We ran HSE06@PBE on BaPbZr2O6 (space group Amm2) (-1.2% biaxial strain in the (001) plane) (remark: doubtful: the step to a band edge, which was taken from another method's bands, may not hold here) and found that its calculated electronic band gap is 4.79 eV.